Simulation summary

| formula | symmetry | theory | shear modulus of elasticity [GPa] | Young's modulus [GPa] |
|---|---|---|---|---|
| triclinic B2P2O7F2 | #2 | r²SCAN | 33 | 76 |